Simulation summary

monoclinic hafnium dioxide [P2<sub>1</sub>/c], F incorporated on the O sublattice complexed with N incorporated on the O sublattice, charge -1, spin 1/2, on the O site with 4 Hf at a mean 2.20 Å and the O site with 3 Hf at a mean 2.08 Å, about C1 symmetry, nucleus: O with 4 Hf at 2.12 to 2.29 Å, 2.13 Å from the atom with the most spin by DD-PBE0 on HSE06 geometries → isotropic ¹⁷O hyperfine constant A<sub>iso</sub> -3.74 MHz, axial component of the ¹⁷O hyperfine tensor, (A∥ − A<sub>iso</sub>)/2 -6.99 MHz, ¹⁷O NQCC 0.36 MHz, Voronoi spin population of the atom 0.089 electrons
GaAs(110), with one OH on each top Ga and one H on each top As, etch step *Ga + *OH + HF(g) + H2O(g) → *Ga-F + H2O(g) + H2O(g) (HF turning OH into H2O, with H2O as the proton's relay), 1.35 nm² cell by r2SCAN+rVV10 (remark: not checked against measurements; the surface is metastable, as it has a lower form) → E<sub>coads</sub> of both molecules before reaction (negative if bound) -1.42 eV, overall reaction energy, separated reactants to separated products -0.11 eV, reaction energy ΔE = E(separated products) − E(separated reactants), best site found -0.40 eV, ΔE<sub>rxn</sub> (separated reactants → adsorbed products, before desorption) -1.65 eV
wurtzite GaN with In on 16.7% of the cation sites, (0001) film at -2% biaxial strain, one quasi-random Ga40In8N48 cell, single domain by r2SCAN+rVV10 (remark: this method missed its lab check) → clamped-film piezoelectric coefficient d<sub>33</sub>,f along the film normal 1.64 pm/V
ordered Hf<sub>0.5</sub>Zr<sub>0.5</sub>O<sub>2</sub> [P-1], Na incorporated on the Zr sublattice, chemically ordered alloy by hybrid DFT (HSE06) → d<sub>min</sub>(Na–O), q = -3 2.19 Å, Na off-site displacement, q = -3 0.07 Å
the aqueous cleavage of the Al-O bond of Al(OH)2(H2O)-OSi(OH)3 (a cluster model of a silicate of Al) by Cl⁻, 3 further explicit waters, etchant at 1 mol/L, a path on which the metal first binds the new group by ωB97M-V/SMD//B3LYP-D4 (remark: this method missed its lab check; the metal has fewer neighbors than in many solids, so may react far more easily than its film; the metal may hold too few waters; ωB97M-V's barriers on metals are below measured ones; forms with a further bridge, which can be much lower, were left out) → ΔE‡_elec(gas) contribution to ΔG‡ (25 °C) 50.2 kJ/mol, contribution of implicit solvation to the free energy of activation at 25 °C 2.1 kJ/mol, zero-point component ΔE<sub>ZPE</sub> of the Gibbs activation energy at 25 °C 0.2 kJ/mol, thermal enthalpy part of the Gibbs energy barrier at 25 °C -1.8 kJ/mol, −TΔ‡S (25 °C) 4.7 kJ/mol
Rh [Fm-3m], Ag migration by the vacancy mechanism, path: the lowest for long-range travel, on Rh's site, paired with a vacancy of Rh by RPBE (remark: the same calculation in PBEsol missed its lab check) → activation volume for migration (positive when the barrier increases with pressure) 3.0 Å³, minimum ∂E<sub>m</sub>/∂ε<sub>biax</sub> over orientations, (111) plane, tensile strain positive -85 meV/%, strain derivative of the migration barrier for biaxial strain in the (111) plane (tensile positive), maximum over orientations -50 meV/%, smallest signed change in migration barrier per unit tensile strain over all orientations, uniaxial stress along [100] -121 meV/%, highest change in migration barrier per unit tensile strain over all orientations, uniaxial stress along [100] 44 meV/%
an isolated pair of neutral Be and Tl atoms, lowest electronic state found, relative to the separate atoms by scalar-relativistic LDA (remark: not checked against measurements) → energy relative to the separated atoms at R = 0.15 Å 9330.7 eV, energy relative to the separated atoms at R = 0.2 Å 5183.6 eV, energy relative to the separated atoms at R = 0.25 Å 3208.5 eV, energy relative to the separated atoms at R = 0.3 Å 2121.2 eV, energy relative to the separated atoms at R = 0.35 Å 1451.3 eV, energy relative to the separated atoms at R = 0.4 Å 1019.9 eV
zinc-blende boron monophosphide, O interstitial, charge-neutral by r2SCAN + T-matrix and Boltzmann transport (remark: this method missed its lab check; rough, as an atom is too loosely held to be harmonic) → defect concentration for a 10% reduction in lattice thermal conductivity at room temperature 5.7e+18 per cm³, defect concentration for a 50% reduction in lattice thermal conductivity at room temperature 1e+20 per cm³
the aqueous half-reaction [Cu(CH4N2O)(H2O)5]²⁺ + e⁻ ⇌ [Cu(CH4N2O)(H2O)2]⁺ + 3 H2O, ligand, in any protonation state: urea by PBE0-D3(BJ)/SMD//B3LYP-D4 with no outer waters and a literature proton hydration energy (remark: the same calculation in ωB97M-V/SMD missed its lab check; the method's mean absolute error on like measurements is 0.38 V) → standard potential E° vs. SHE 0.50 V
an extra W atom in amorphous Ta40W35Si25, relaxed from the largest voids, mean over sites by PBEsol on r2SCAN geometries (remark: the same calculation in r2SCAN missed its lab check; a learned potential made the glass; some hops end in hardly any well; other atoms move most in some hops; the glass settled further at some sites; single hops understate the barrier to diffusion) → min E<sub>m</sub> (single hop) 1.23 eV, E<sub>sol</sub> at the saddle point of the easiest hop, referenced to bulk W 2.60 eV
Ge diffusion along the Σ5(310)[001] STGB in fcc Au by DFT (r2SCAN) (remark: this method missed its lab check) → energy penalty for substitutional occupancy by Ge relative to its most stable state there 0.00 eV, relative energy of the substitutional Ge–vacancy pair on Au sites, referenced to the most stable Ge state there 0.24 eV
TiO<sub>2</sub> (anatase), (101) epilayer, biaxial strain -3%, SG C2/m, parent anatase axes by DFT-PBEsol (remark: not checked against measurements) → lattice parameter along the a axis 3.834 Å, unit cell parameter b 3.657 Å, cell length c 9.452 Å, volume per formula unit 33.06 Å³, largest departure of a unit-cell angle from 90° 3.8 deg